vdW-DF2 predicts that VFe4AlSi2 in R-3m (ordered, space group R-3m, 50% unlike pairs) (remark: doubtful: it includes the strain energy of another functional's geometry) has an energy difference ΔE with respect to the R-3m arrangement having 100% dissimilar-atom pairs of 43.29 meV per atom. r2SCAN meta-GGA gives ordered Hf0.5Zr0.5Mo2O8 in C2 (remark: doubtful) a mh* (harmonic average over directions) of 2.101 mₑ.